Calculated properties

| formula | symmetry | theory | remark | result |
|---|---|---|---|---|
| NaLi2AlF6 | No. 146 | r²SCAN shifted to the HSE06 gap | - | long-wavelength limit of the optical refractive index n_∞ 1.36; high-frequency relative permittivity 1.84; real part of the complex refractive index at 589 nm 1.36; zero-frequency electronic birefringence Δn(0) 0.001; birefringence at 589 nm 0.001; Abbe number 140 |
| Rb2PuSnSe4 | No. 10 | r²SCAN+rVV10 | - | electron m* at 7° relative to the a axis 3.7 m₀; b-axis electron effective mass 8.4 m₀; effective electron mass at 7° to the ab-plane normal 28 m₀ |
| K3GdSb2O6 | No. 164 | r2SCAN | - | electron DOS effective mass 0.93 m₀; effective density of states in the conduction band at room temperature 2.2e+19 per cm³; energy separation to the next conduction band of the same spin 1.04 eV; ΔE from CBM to opposite-spin CBM 0.03 eV; effective mass (holes) 1.2 m₀; density of states effective mass of holes 0.74 m₀ |
| YCuZn3 | No. 63 | r2SCAN | - | DOS at the Fermi level 0.51 per eV per atom |
| SrZn4 | No. 63 | r2SCAN | - | number of 3d electrons per zinc atom in filled states 10; band center ε_3d − E_F of occupied Zn states -7.36 eV |
| Hf2ZrSb | Cmcm | r2SCAN | - | V_zz(Zr) -9.88 ×10²¹ V/m²; electric field gradient asymmetry η at the zirconium nucleus 0.01; magnitude of C_Q(Zr) 42.0 MHz; highest NQR transition frequency for Zr 12.6 MHz; V_zz(Sb) -3.25 ×10²¹ V/m²; electric field gradient asymmetry η at the antimony nucleus 0.02 |
| Ca3Cu2O4F2 | No. 139 | r2SCAN | - | heat of formation -2.55 eV atom⁻¹ |
| Zr6GaTe | No. 139 | r2SCAN | metallic, and in good metals electrons carry most of the heat | B/G ratio 2.63; longitudinal wave speed c_L 4.68 km/s; sound velocity v_T (shear mode) 2.35 km/s; mean sound velocity v_m 2.64 km/s; characteristic Debye temperature Θ 282 K; amorphous limit of the lattice thermal conductivity 0.67 W m-1 K-1 |
| Fr2AgCmCl6 | No. 225 | r²SCAN+rVV10 shifted to the HSE06 gap | - | photon energy hν at the 10 per micron onset of direct absorption 6.01 eV; optical absorption coefficient for vertical transitions at a wavelength of 589 nm 0.00 per μm; ideal solar cell efficiency for a 0.5 μm thick absorber with direct absorption only 0.0 % |
| Na4TaNb3N8 | No. 166 | r2SCAN | - | ΔE_hull 10 meV per atom; cohesive energy of the solid 5.38 eV atom⁻¹; mass per unit volume 5.79 g/cm^3; formation energy per atom including spin-orbit coupling -1.017 eV atom⁻¹; cohesion energy calculated with SO coupling 5.34 eV atom⁻¹ |
| SrLa2Pd9 | No. 166 | r2SCAN | - | heat of formation -0.69 eV atom⁻¹ |
| Ba3F8 | No. 8 | r2SCAN | - | magnetic moment 0.18 μ_B/atom |
| Fr2NiBr5 | I4mm | r²SCAN+U+rVV10 | - | d_NN(Ni–Br) 2.41 Å; d_NN(Fr–Br) 3.74 Å |
| Pb2EuSbO6 | No. 148 | HSE06 | - | computed E_g (direct) 2.61 eV |
| LaMg9Pt2 | No. 141 | r2SCAN | - | lightness in the CIE L*a*b* color space 85; CIELAB a* (+ red, − green) 0.00; CIE 1976 b* coordinate 6; metric chroma C*_ab 6 |
| SrNi2Cu3 | P6/mmm | r2SCAN | - | lightness in the CIE L*a*b* color space 76; CIELAB a* (+ red, − green) 4; CIE 1976 b* coordinate -5; metric chroma C*_ab 7 |